the Si adatom on Pd/Si-terminated Fe2P-type Pd2Si(0001) (ideal cut, lowest-energy termination) was studied in RPBE (remark: not checked against measurements; the crystal distorts easily, so it may depend on the cell), where its effective formation energy at 300 °C relative to the stoichiometric bulk crystal equals 0.63 eV.

the rhodium adatom on the Si termination of MnP-type RhSi(001) (bulk-truncated surface, most stable termination) was studied in RPBE (remark: not checked against measurements; its lowest form is Si vacancy plus Si adatom plus Rh adatom; may depend on the cell's size; may not be converged with the cell's size; this ideal face wouldn't be stable in equilibrium), where its effective formation energy at 300 °C relative to the stoichiometric bulk crystal equals 0.15 eV.

the Al adatom on Ru2Al3(001) (Os2Al3 prototype, Al-terminated) (bulk-truncated surface, most stable termination) was studied in DFT-PBEsol (remark: not checked against measurements; uses lower magnetic states in which it wasn't relaxed), where its effective formation energy at 300 °C relative to the stoichiometric bulk crystal equals 1.97 eV.

Within DFT-PBEsol, complex of one Zr atom on an Si site and one Si vacancy in dizirconium silicide (I4/mcm, tetragonal) (remark: the same calculation in r2SCAN missed its lab check on diffusion in compounds) is found to have an E_f,eff (300 °C, stoichiometric composition) of 4.91 eV.

an adatom of nickel on Ni3Si(110) (AuCu3 structure type) with both Ni and Si in the top layer (bulk-truncated surface, most stable termination) was studied in DFT-PBEsol (remark: not checked against measurements), where its effective formation energy at 300 °C relative to the stoichiometric bulk crystal equals 0.48 eV.

Al–W vacancy pair in WAl5 (P6322, hexagonal) was studied in DFT-PBEsol (remark: the same calculation in r2SCAN missed its lab check on diffusion in compounds), where its E_f,eff (300 °C, stoichiometric composition) equals 3.22 eV.

the Si adatom on Si/Zr-terminated C49 ZrSi2(001) (ideal cut) was studied in RPBE (remark: not checked against measurements; this ideal face wouldn't be stable in equilibrium), where its effective formation energy at 300 °C relative to the stoichiometric bulk crystal equals -0.71 eV.

Interstitial Si in NiSi2 (Fm-3m) was studied in DFT-r2SCAN (remark: not checked against measurements; its lowest form is Si on Ni's site plus Ni interstitial; which defect holds an off-stoichiometry is unsure), where its E_f,eff (300 °C, stoichiometric composition) equals 3.69 eV and its binding energy of the complex (> 0 is attractive) for Si on Ni's site and Ni interstitial equals -0.06 eV.

Al–Sc vacancy pair in ScAl2 (Fd-3m, cubic) was studied in RPBE (remark: the same calculation in r2SCAN missed its lab check on diffusion in compounds), where its E_f,eff (300 °C, stoichiometric composition) equals 3.04 eV.

Within DFT-PBEsol, Os vacancy in OsAl (Pm-3m) (remark: the same calculation in r2SCAN missed its lab check on diffusion in compounds) is found to have an E_f,eff (300 °C, stoichiometric composition) of 1.52 eV.

Within RPBE, a single Lu adatom on L12-Al3Lu(100) with mixed Al/Lu termination (bulk-truncated surface, most stable termination) (remark: not checked against measurements) is found to have an effective formation energy at 300 °C relative to the stoichiometric bulk crystal of 2.53 eV.

Within RPBE, the Al adatom on the Al/Ru-terminated (211) surface of CsCl-type RuAl (non-reconstructed surface) (remark: not checked against measurements; this ideal face wouldn't be stable in equilibrium; uses lower magnetic states in which it wasn't relaxed) is found to have an effective formation energy at 300 °C relative to the stoichiometric bulk crystal of -0.31 eV.

Within DFT-r2SCAN, a single Al adatom on the mixed Al–Cu-terminated C2/m CuAl(001) surface (cut: ideal, termination: lowest energy, cell angle β: 125°) (remark: not checked against measurements) is found to have an effective formation energy at 300 °C relative to the stoichiometric bulk crystal of 0.44 eV.

Si on Co's site paired with one Co vacancy in CoSi2 (Fm-3m) was studied in DFT-PBEsol (remark: the same calculation in r2SCAN missed its lab check on diffusion in compounds), where its E_f,eff (300 °C, stoichiometric composition) equals 1.38 eV.

Within RPBE, a silicon vacancy (V_Si) in zirconium monosilicide (Cmcm, orthorhombic) (remark: the same calculation in r2SCAN missed its lab check on diffusion in compounds) is found to have an E_f,eff (300 °C, stoichiometric composition) of 2.10 eV.

the Ca vacancy on Ca-terminated I4/mmm Al4Ca(001) (ideal cut, lowest-energy termination) was studied in RPBE (remark: not checked against measurements; uses lower magnetic states in which it wasn't relaxed; this ideal face wouldn't be stable in equilibrium), where its effective formation energy at 300 °C relative to the stoichiometric bulk crystal equals -0.15 eV.

the Al surface vacancy on Al-terminated D0_22-Al3Ti(001) (bulk-truncated surface, most stable termination) was studied in RPBE (remark: not checked against measurements), where its effective formation energy at 300 °C relative to the stoichiometric bulk crystal equals 0.64 eV.

Within DFT-PBEsol, an yttrium self-interstitial (Y_i) in yttrium monosilicide (Cmcm, orthorhombic) (remark: not checked against measurements) is found to have an E_f,eff (300 °C, stoichiometric composition) of 6.17 eV.

Interstitial Si in NiSi (Pnma) was studied in DFT-PBEsol (remark: not checked against measurements; its lowest form is Si on Ni's site plus Ni interstitial), where its E_f,eff (300 °C, stoichiometric composition) equals 2.88 eV and its binding energy of the complex (> 0 is attractive) for Si on Ni's site and Ni interstitial equals 0.83 eV.

A lutetium vacancy (V_Lu) in lutetium monosilicide (Cmcm, orthorhombic) was studied in RPBE (remark: the same calculation in r2SCAN missed its lab check on diffusion in compounds), where its E_f,eff (300 °C, stoichiometric composition) equals 1.85 eV.

the Si adatom on the Si-terminated C54 TiSi2(011) surface (top atoms shifted to the lowest form found in the cut's own cell, with a the shortest axis and c the longest) was studied in DFT-PBEsol (remark: not checked against measurements; its lowest form is Si vacancy plus 2 × Si adatom; this form of the face wouldn't be stable in equilibrium), where its effective formation energy at 300 °C relative to the stoichiometric bulk crystal equals -0.46 eV.

A copper self-interstitial (Cu_i) in Al3Cu2 (P-3m1, trigonal) was studied in RPBE (remark: not checked against measurements), where its E_f,eff (300 °C, stoichiometric composition) equals 0.34 eV.

Within RPBE, complex of one Pd atom on an Si site and one Si vacancy in palladium monosilicide (Pnma, orthorhombic) (remark: the same calculation in r2SCAN missed its lab check on diffusion in compounds) is found to have an E_f,eff (300 °C, stoichiometric composition) of 2.50 eV.

Within RPBE, an adatom of vanadium on the C40 VSi2(10-11) surface whose outermost layer is silicon (top atoms rearranged into the most stable geometry found in the bulk-terminated surface cell) (remark: not checked against measurements; its lowest form is V on Si's site plus Si adatom; uses lower magnetic states in which it wasn't relaxed; this form of the face wouldn't be stable in equilibrium) is found to have an effective formation energy at 300 °C relative to the stoichiometric bulk crystal of 1.05 eV.

Complex of one Ca atom on an Al site and one Al vacancy in CaAl2 (Fd-3m, cubic) was studied in DFT-PBEsol (remark: the same calculation in r2SCAN missed its lab check on diffusion in compounds), where its E_f,eff (300 °C, stoichiometric composition) equals 2.63 eV.

Within DFT-PBEsol, an aluminum self-interstitial (Al_i) in AlIr (Pm-3m, cubic) (remark: not checked against measurements; pairs of vacancies form at almost no cost in this crystal) is found to have an E_f,eff (300 °C, stoichiometric composition) of 8.61 eV.

the Al vacancy on Al-terminated Cmmm Al2Ti(001) (ideal cut from the bulk, energetically most favorable termination, b longer than a) was studied in DFT-r2SCAN (remark: not checked against measurements; uses lower magnetic states in which it wasn't relaxed; this ideal face wouldn't be stable in equilibrium), where its effective formation energy at 300 °C relative to the stoichiometric bulk crystal equals 0.55 eV.

the Al adatom on Al/Zr-terminated L12 Al3Zr(111) (ideal cut) was studied in DFT-PBEsol (remark: not checked against measurements), where its effective formation energy at 300 °C relative to the stoichiometric bulk crystal equals 0.99 eV.

Complex of one Au atom on an Al site and one Al vacancy in AlAu (P21/m, monoclinic) (angle between the a and c axes of 92°) was studied in RPBE (remark: the same calculation in r2SCAN missed its lab check on diffusion in compounds), where its E_f,eff (300 °C, stoichiometric composition) equals 1.64 eV.

the Si adatom on Ru/Si-terminated Pnma Ru2Si(010) (non-reconstructed surface) was studied in DFT-r2SCAN (remark: not checked against measurements; this ideal face wouldn't be stable in equilibrium), where its effective formation energy at 300 °C relative to the stoichiometric bulk crystal equals -0.08 eV.

Within RPBE, complex of one Al atom on an Mo site and one Mo vacancy in Mo3Al8 (C2/m, monoclinic) (angle between the a and c axes of 101°) (remark: the same calculation in r2SCAN missed its lab check on diffusion in compounds; uses lower magnetic states in which it wasn't relaxed) is found to have an E_f,eff (300 °C, stoichiometric composition) of 3.18 eV.

V_Al on the Al/Zr-terminated (001) surface of CrB-type ZrAl (non-reconstructed surface) was studied in DFT-PBEsol (remark: not checked against measurements; this ideal face wouldn't be stable in equilibrium), where its effective formation energy at 300 °C relative to the stoichiometric bulk crystal equals 0.65 eV.